First-principles data

At the r²SCAN-D4/SMD//B3LYP-D4 with no outer waters and a literature proton hydration energy level, the ionization equilibrium [Pt(HSO$_4$)(H$_2$O)$_3$]⁺ ⇌ H⁺ + [Pt(SO$_4$)(H$_2$O)$_3$] in aqueous media (ligand, in any protonation state: sulfate) (remark: the same calculation in ωB97M-V/SMD missed its lab check; the method's mean absolute error on like measurements is 4.0 log units) shows a pKa at 25 °C of -7.4.